Computed values

crystal & symmetry & theory & result \\
\hline
AcReH9 & P6_3/mmc, no. 194 & r2SCAN meta-GGA & occupation n_1s per H atom 1.0; occupied H 1s band center relative to the Fermi level -6.22 eV \\
Y6BiAs2P3 & C2/m, no. 12 & r2SCAN meta-GGA & DOS at the Fermi level 0.10 per eV per atom \\
C10H12ClNO3 & P21 & r²SCAN+rVV10 shifted to the HSE06 gap & refractive index along the b axis at 589 nm 1.61; n(589 nm) at 34° from c 1.70; refractive index at 589 nm in a direction 40° from the a axis 1.85 \\
chalcopyrite copper gallium diselenide & I-42d, no. 122 & r2SCAN meta-GGA & in-plane (ab) electron effective mass 0.094 mₑ; electron mass parallel to the c-axis 0.086 mₑ \\
NpSe2Cl2 & C2/m, no. 12 & r²SCAN+rVV10 & mean atomic volume 27.9 Å³ per atom \\
LaAgAu & P-6m2, no. 187 & r2SCAN meta-GGA & first-neighbor distance r(Ag–Au) 2.75 Å; first-neighbor distance r(La–Au) 3.33 Å \\
Sc2PtCuGa4 & Amm2, no. 38 & r2SCAN meta-GGA & mean imaginary dielectric constant ε₂ due to interband transitions at wavelengths of 800 to 2500 nm 31 \\
C2H2Cl2Cu2N3 & Pnna & r²SCAN+rVV10 & bulk modulus K 35 GPa \\